An Al$_\text{Ge}$ center in K$_4$Au$_7$Ge$_2$ in R-3m (substitution level 1/4) was studied in BLYP (remark: doubtful: it includes the strain energy of another functional's geometry), where its substitution energy E$_{sub}$ equals -0.9 eV.
A Lu$_\text{La}$ center in LaAu$_3$As$_2$ in P-1 (substitution level 1/4) was studied in BEEF-vdW (remark: doubtful: it includes the strain energy of another functional's geometry), where its substitution energy E$_{sub}$ equals 1.3 eV.